| crystal | functional | result |
|---|---|---|
| SiF3/Ir(111) | rev-vdW-DF2 | shortest interfacial Si–Ir bond, adsorbate Si to surface Ir 2.33 Å; d(F–Si) in the adsorbate 1.60 Å |
| cyclo[C(CH2CH3)(SiI2)CHCHCHCH] on Si-terminated IrSi(011) (axes b < a < c) | rev-vdW-DF2 | shortest interfacial Si–Ir bond, adsorbate Si to surface Ir 2.32 Å; shortest interfacial I–Ir bond, adsorbate I to surface Ir 3.06 Å; shortest interfacial C–Si bond, adsorbate C to surface Si 1.94 Å; shortest interfacial C–Ir bond, adsorbate C to surface Ir 2.34 Å; longest C–C bond in the adsorbed species 1.57 Å; d(C–Si) in the adsorbate 1.92 Å |